Compound & Space group & Theory & Colour CIELAB (L*) & Colour CIELAB (a*) & Colour CIELAB (b*) & Colour CIELAB (C*) \\
\hline
rhombohedral Zn$_{12}$Rh$_{5}$Sr$_{2}$ & R$\bar{3}$m, #166 & r2SCAN meta-GGA & 79 & -1 & 0.00 & 1 \\
orthorhombic Sc$_{4}$SiS$_{2}$ & Cmcm, #63 & r2SCAN meta-GGA & 69 & -2 & -1 & 2 \\
Y2AgAl3 & Fmmm & r2SCAN meta-GGA & 72 & 6 & 1 & 7 \\
La3Ag & Imm2 & r2SCAN meta-GGA & 86 & -2 & 5 & 6 \\
cubic GaZnLaSr & F$\bar{4}$3m, #216 & r2SCAN meta-GGA & 86 & -4 & 0.00 & 4 \\
hexagonal Al$_{3}$RhLa$_{3}$Ge$_{2}$ & P$\bar{6}$2m, #189 & r2SCAN meta-GGA & 77 & -1 & 2 & 2 \\
hexagonal InAuMg$_{6}$ & P$\bar{6}$m2, #187 & r2SCAN meta-GGA & 90 & 0.00 & -2 & 2 \\
tetragonal GaCrMn$_{2}$ & P4/mmm, #123 & r2SCAN meta-GGA & 76 & 1 & 4 & 4 \\
hexagonal MnVB & P$\bar{6}$2m, #189 & r2SCAN meta-GGA & 82 & 2 & -4 & 4 \\
tetragonal NiSrGeN & P4/nmm, #129 & r2SCAN meta-GGA & 65 & 6 & 4 & 8 \\
Pd2AgAu9 & P4/mmm & r2SCAN meta-GGA & 80 & 1 & 2 & 2 \\
orthorhombic Cu$_{3}$Ge (copper germanide) & Imm2, #44 & r2SCAN meta-GGA & 87 & -2 & 5 & 5 \\
monoclinic ZnPt$_{3}$Si$_{5}$ & C2/c, #15 & r2SCAN meta-GGA & 71 & 5 & 9 & 10 \\
orthorhombic SnPdZr & Pnma, #62 & r2SCAN meta-GGA & 75 & 1 & 1 & 1 \\
BaMg2Ga & P4/nmm & r2SCAN meta-GGA & 83 & -1 & 4 & 4 \\
Ag2Au2Zn7 & C2/m & r2SCAN meta-GGA & 90 & -1 & 4 & 4 \\